DFT results

Q: What does r2SCAN+D3(BJ) give for a 2D slab of Hf$_{4}$ZrSe$_{10}$ (C2/m) (1 layer)?
A: The mean distance to the nearest neighbour is 2.667 Å, the height between the outermost atoms is 3.119 Å, the lattice constant a is 6.511 Å and the lattice constant b is 18.80 Å.

Task: estimate the r²SCAN result for a Fe$_{2}$Pd$_{8}$Au(110) slab (C2/m) (11.2 Å film).
Answer: mean distance to the nearest neighbour 2.584 Å, distance between the film's outermost nuclei 10.81 Å and shortest distance between two atoms 2.485 Å

Q: What does HSE06+D3 give for a 2D slab of Sn$_{5}$S$_{6}$Se$_{4}$ (C2/m) (1 layer)?
A: The mean distance to the nearest neighbour is 2.591 Å, the height between the outermost atoms is 3.210 Å, the lattice constant a is 3.716 Å and the lattice constant b is 32.11 Å.

Q: What does rev-vdW-DF2 give for a 2D slab of CaTlSCl (R3m) (2 layers)?
A: The mean distance to the nearest neighbour is 2.809 Å, the height between the outermost atoms is 12.80 Å and the mean spacing of the layers is 8.003 Å.

Q: What does HSE06 give for a ZnGaAsS(11$\bar{2}$0) slab (R3m) (13.7 Å film)?
A: The mean distance to the nearest neighbour is 2.357 Å, the distance between the film's outermost nuclei is 12.50 Å and the shortest distance between two atoms is 2.271 Å.

Q: What does r²SCAN give for the (110) surface of Cu2HfS3 (C2/m) (3.6 Å film)?
A: The mean distance to the nearest neighbour is 2.218 Å, the distance between the film's outermost nuclei is 4.086 Å and the shortest distance between two atoms is 2.164 Å.

Q: What does r²SCAN give for a LaBiTe(100) slab (Pnma) (4.0 Å film)?
A: The mean distance to the nearest neighbour is 3.296 Å, the distance between the film's outermost nuclei is 2.703 Å and the shortest distance between two atoms is 3.249 Å.

Task: estimate the r²SCAN result for a Co$_{2}$Ge(100) slab (Pnma) (7.4 Å film).
Answer: mean distance to the nearest neighbour 2.357 Å, distance between the film's outermost nuclei 6.487 Å and shortest distance between two atoms 2.305 Å

Task: estimate the HSE06 result for a Mg$_{2}$HgZn$_{2}$Se$_{5}$(100) slab (I$\bar{4}$m2) (8.3 Å film).
Answer: mean distance to the nearest neighbour 2.475 Å, distance between the film's outermost nuclei 6.676 Å and shortest distance between two atoms 2.408 Å

Task: estimate the r²SCAN result for a Hf$_{2}$RuZn(110) slab (P4/mmm) (9.1 Å film).
Answer: mean distance to the nearest neighbour 2.732 Å, distance between the film's outermost nuclei 6.948 Å and shortest distance between two atoms 2.638 Å

Q: What does r²SCAN give for a MgZnO$_{2}$(100) slab (Pna2$_{1}$) (5.7 Å film)?
A: The mean distance to the nearest neighbour is 1.880 Å, the distance between the film's outermost nuclei is 3.729 Å and the shortest distance between two atoms is 1.858 Å.

Task: estimate the r²SCAN result for the (110) surface of Sc3Au2Cu (P4/mmm) (11.7 Å film).
Answer: mean distance to the nearest neighbour 2.777 Å, distance between the film's outermost nuclei 9.586 Å and shortest distance between two atoms 2.635 Å

Q: What does HSE06 give for a Sr$_{2}$CaO$_{3}$(10$\bar{1}$0) slab (P$\bar{3}$m1) (9.2 Å film)?
A: The mean distance to the nearest neighbour is 2.301 Å, the distance between the film's outermost nuclei is 7.872 Å and the shortest distance between two atoms is 2.165 Å.

Q: What does r²SCAN give for a HfNbAg(001) slab (P4/nmm) (9.6 Å film)?
A: The mean distance to the nearest neighbour is 2.877 Å, the distance between the film's outermost nuclei is 7.997 Å and the shortest distance between two atoms is 2.831 Å.

Q: What does r2SCAN+rVV10 give for a 2D slab of GeSe (R$\bar{3}$m) (4 layers)?
A: The mean distance to the nearest neighbour is 2.545 Å, the height between the outermost atoms is 12.37 Å and the mean spacing of the layers is 3.677 Å.

Task: estimate the r²SCAN result for a LaRhSn$_{2}$(100) slab (Cmcm) (4.5 Å film).
Answer: mean distance to the nearest neighbour 2.788 Å, distance between the film's outermost nuclei 3.420 Å and shortest distance between two atoms 2.695 Å